Calculated properties

Crystal  System  Theory  Y–Cl distance of the newly created bond at the product geometry [angstrom]
fluorinated bixbyite Y2O3(111), with 3.1 bridging F per nm²  etch step *YF + HCl(g) → *YF-Cl + H (on 1 O), where Cl is shared with Y and Y (HCl splitting its H-Cl bond), at a site with one Y that starts bonded to O at 2.21, O at 2.27, O at 2.30, O at 2.32, O at 2.34 and F at 2.40 Å, 1.94 nm² cell  r²SCAN+rVV10  3.10